DFT results

compound & system & theory & remark & atoms-in-molecules (AIM) charge of the reacting O atom at the transition state [e] & atoms-in-molecules (AIM) charge of the reacting Si atom at the transition state [e] & atoms-in-molecules (AIM) charge of the reacting Zn atom at the transition state [e] & atoms-in-molecules (AIM) charge of the reacting C atom at the transition state [e] \\
\hline
amorphous HfO2 with 6.7 OH per nm² & reaction O-[C3H9Si]* + ZnEt2 → O-ZnEt* + [C3H9Si]Et (ZnEt2 = diethylzinc) at a full inhibitor layer of (dimethylamino)trimethylsilane (bound by SiMe3(NMe2) + H* → SiC3H9* + C2H7N; 2.5 per nm²), 1.19 nm² cell & r2SCAN+rVV10 & one patch of a glass that a learned potential made & -1.50 & 2.94 & 1.02 & -0.54 \\